Computed values

crystal, symmetry, case, method, remark, substitution energy [eV]
1T-NbSe2, P-3m1, "Zn substituting for Nb, 1 in 9", r2SCAN, doubtful: it includes the strain energy of another functional's geometry, 2.23
NbO5Ta, No. 5, "Cl at the O position (site 1 of 6), on 1 of 20 sublattice sites", r2SCAN+D3(BJ), -, 4.26
AgBC4N4, P-43m, "P substituting for N, 1 in 16", PET-OMat-S+D3(BJ) (machine-learned potential), -, 1.92
Mo2Rh3Co3, P-6m2, "Au substituting for Co, 1 in 9", PBEsol, -, 0.73
NiSi2, Fm-3m, "Ru substituting for Si, 1 in 16", OFR2, -, 0.65
HfTaS2Se2, C2/m, "Br substituting for S, 1 in 12", LDA, doubtful: it includes the strain energy of another functional's geometry, -0.31
PdTe4Ti, No. 164, "Zr at the Ti position, on 1 of 4 sublattice sites", vdW-DF2, doubtful: it includes the strain energy of another functional's geometry, -0.68
Ba4In6Sr, No. 187, "Ga at the In position (10-fold site), on 1 of 18 sublattice sites", PET-OMat-S (machine-learned potential), -, 0.07
LiZrPdAl, F-43m, "Mg substituting for Li, 1 in 8", PBEsol, -, 0.93
ordered In3Se1.5S2.5, No. 160, "N at the S position (site 1 of 3), on 1 of 10 sublattice sites", MACE-MPA-0 (machine-learned potential), -, 1.25
Ba4HfO6, No. 167, "La at the Ba position (6-fold site), on 1 of 16 sublattice sites", OFR2, doubtful: it includes the strain energy of another functional's geometry, -0.45
Ge4Ni6Sc, No. 187, "Bi at the Ge position (9-fold site), on 1 of 12 sublattice sites", HSE06, doubtful: it includes the strain energy of another functional's geometry, 2.16
SrZn11, No. 141, "Ga at the Zn position (site 3 of 3), on 1 of 22 sublattice sites", HSE06, -, 0.09
Y4SiGeTe2, P2/m, "Bi substituting for Te (site 1 of 2), 1 in 8", PET-OMAD-S (machine-learned potential), -, 1.65
Sc2C (discandium carbide), No. 164, "Si at the C position, on 1 of 9 sublattice sites", LDA, doubtful: it includes the strain energy of another functional's geometry, 1.58
Co3CuAl4, P4/mmm, "Ge substituting for Al (13-fold site), 1 in 16", MACE-MPA-0 (machine-learned potential), -, 1.06